Computed values

[PBEsol ΔSCF on r2SCAN+rVV10 geometries] bare W(110) surface, Cl atom (bonded to 3 W of the surface) of reacted TaCl5 (split into Cl4Ta (on W) and Cl (on W)), coverage 0.88 per nm² (remark: its lab check passed, but had no case like this; other products may be lower): core-level Cl 2p3/2 binding energy (from the Fermi level, calibrated to one measured line) = 199.60 eV
[r2SCAN ΔSCF on r2SCAN+rVV10 geometries] α-cristobalite SiO2(101) with 4.9 Q³ silanols/nm², Cl atom (in Cl2HOZr; bonded to Zr; one of 2 alike) of the adsorbed product of the step O-ZrCl3* + H2O → O-ZrCl2(OH)* + HCl (earlier: ZrCl4 binds at O-H and loses Cl as HCl), coverage 0.61 per nm² (remark: its lab check passed, but had no case like this; the product may have lower forms): core-level Cl 2p3/2 binding energy (from the vacuum level of the adsorbate-free surface, calibrated to one measured line) = 204.17 eV